Computed values

tetragonal NaCdPO<sub>4</sub> (I-4), +3% biaxial strain in the (100) plane, other dimensions held / HSE06 / theoretical energy gap 4.7 eV
tetragonal YbPd<sub>2</sub>Si<sub>2</sub> (I4/mmm) / HSE06 / theoretical energy gap 0.0 eV [experimental value: band gap = 0 eV (ThCr2Si2 type, a metal, no gap)]
monoclinic SbSAt (P2<sub>1</sub>/m) / HSE06 / theoretical energy gap 1.7 eV
tetragonal BaMg<sub>2</sub>Au<sub>2</sub> (I4/mmm) / HSE06 / theoretical energy gap 0.0 eV
orthorhombic Y<sub>4</sub>GaN<sub>5</sub> (Immm), on the lattice of Sc4GaN5 / HSE06 / theoretical energy gap 1.1 eV
LiBaSb (P-6m2) / HSE06@PBE / theoretical energy gap 1.2 eV
trigonal K<sub>2</sub>SO<sub>3</sub> (P-3m1) / evGW0@PBEsol / theoretical energy gap 7.9 eV
ZnZr2N (R-3m) / HISS / theoretical energy gap 0.0 eV
orthorhombic Si<sub>3</sub>CSn<sub>2</sub> (Imm2) / HSE06 / theoretical energy gap 0.0 eV
TiMoS3Se (P3m1), +1.5% uniaxial strain along [11-20] / HSE06+D3(BJ) / theoretical energy gap 0.0 eV
orthorhombic YMgAl (Imma), on the lattice of CaMgAl / HSE06 / theoretical energy gap 0.0 eV
orthorhombic TaTiZn<sub>4</sub> (Pmmm), on the lattice of ZrTiZn4 / SOGGA / theoretical energy gap 0.0 eV
orthorhombic La<sub>2</sub>PtSi<sub>3</sub> (Pmm2) / HSE06 / theoretical energy gap 0.0 eV
monoclinic PtAl<sub>5</sub> (C2/m) / HSE06 / theoretical energy gap 0.0 eV
InAlO3 (R-3), on the lattice of GaAlO3 / HSE06 / theoretical energy gap 5.5 eV
monoclinic SOCl<sub>2</sub> (P2<sub>1</sub>/m), at 2 GPa / HSE03 / theoretical energy gap 4.0 eV
LaPbSbO6 (P312), at 10 GPa / GGA-PBEsol / theoretical energy gap 2.4 eV
orthorhombic PdCd (Pnma) / rev-vdW-DF2 / theoretical energy gap 0.0 eV
tetragonal Mg<sub>2</sub>WCu<sub>3</sub> (P4/mmm), on the lattice of Mg2WRh3 / r2SCAN+D3(BJ) / theoretical energy gap 0.0 eV
Pd8TeS (P-4), -2.4% biaxial strain in the (001) plane / HSE06 / theoretical energy gap 0.0 eV
tetragonal Ga<sub>5</sub>P<sub>4</sub>Sb (I-4m2), on the lattice of Ga5As4Sb / optB88-vdW / theoretical energy gap 0.0 eV
orthorhombic Pd<sub>9</sub>AlIn<sub>2</sub> (Immm) / vdW-DF-cx / theoretical energy gap 0.0 eV
cubic HfTi<sub>3</sub>Rh<sub>4</sub>As<sub>4</sub> (P-43m) / HSE06 / theoretical energy gap 1.6 eV
tetragonal La<sub>2</sub>YCd (P4/mmm) / r²SCAN / theoretical energy gap 0.0 eV